DFT results

[r2SCAN+U] trirutile manganese antimonate: ab-plane effective electron mass = 0.32 mₑ, effective mass of electrons along the crystallographic c axis = 0.27 mₑ
[r2SCAN] Mg4GeSi (#123): ab-plane effective electron mass = 0.32 mₑ, effective mass of electrons along the crystallographic c axis = 0.21 mₑ